Computed values

Crystal & System & Method & Remark & Mean size of the quadrupole coupling C_Q of ¹⁷O (over all) [MHz] & Mean size of the quadrupole coupling C_Q of ¹⁷O (over the 37 bonded to 3 metals) [MHz] & Mean size of the quadrupole coupling C_Q of ¹⁷O (over the 58 bonded to 4 metals) [MHz] \\
\hline
amorphous phase of InGaZnO$_{4}$ (3 K/ps quench) & 96 O atoms, defect-free, melt-quenched sample 8 & LAK on r²SCAN geometries & such values missed their lab check; a learned potential made the glass & 3.12 & 4.22 & 2.41 \\